Calculated properties

1. Mn3Si4 (I4/mmm), spins antiparallel between neighbouring (110) planes: r²SCAN (remark: doubtful) largest single-site spin moment (m_max) 1.314 Bohr magnetons
2. CsGdS2 (R-3m): PBEsol+SOC largest single-site spin moment (m_max) 6.734 Bohr magnetons, maximum absolute local orbital moment 0.032 Bohr magnetons
3. Cs2KMoBrCl5 (I4mm): BEEF-vdW largest single-site spin moment (m_max) 2.505 Bohr magnetons
4. FeTaNbO6 (Cm), spins parallel: TASK largest single-site spin moment (m_max) 3.728 Bohr magnetons
5. SrCuCrS3 (P21/m), spins up-up-down-down: GGA-PBEsol largest single-site spin moment (m_max) 2.712 Bohr magnetons, ΔE relative to the FM-initialised state 37.66 meV per Cr atom
6. AgNaVF6 (F-43m): DFT-LDA largest single-site spin moment (m_max) 1.021 Bohr magnetons
7. MnCr2O8 (P-3), spins parallel: TASK largest single-site spin moment (m_max) 2.983 Bohr magnetons
8. MnMoIr6 (P-6m2), parallel spins: GGA-PBEsol largest single-site spin moment (m_max) 2.532 Bohr magnetons, density of states within about 0.4 eV of the Fermi energy 0.796 states/eV per atom, spin polarisation of the electronic states near the Fermi level 36.82 %
9. Mn3Cu3Se8 (R-3m), ++− spin pattern: GGA-PBEsol largest single-site spin moment (m_max) 2.665 Bohr magnetons, E − E(FM start) 29.71 meV per Mn atom, density of states within about 0.4 eV of the Fermi energy 0.592 states/eV per atom, spin polarisation of the electronic states near the Fermi level -4.53 %
10. Li3NpS4 (Fmmm): HSE largest single-site spin moment (m_max) 2.312 Bohr magnetons
11. Mn6Te5S (R3), +0.8% uniaxial strain along [11-20]: DFT-LDA largest single-site spin moment (m_max) 4.239 Bohr magnetons
12. BeMn2Se2Te (P3m1): SCAN0 (remark: not the ground state) largest single-site spin moment (m_max) 4.580 Bohr magnetons